polar orthorhombic (Pca21) HfO2 with Sc on 6.25% of the cation sites and P on 6.25% of the cation sites (stress-free, one quasi-random Hf28Sc2P2O64 cell, uniform polarization reversal with oxygen crossing the cation planes, through Pbcm) was studied in r2SCAN+rVV10, where its volume per cation at the transition state equals 32.35 Å^3 and its calculated band gap (at the transition state) equals 4.17 eV.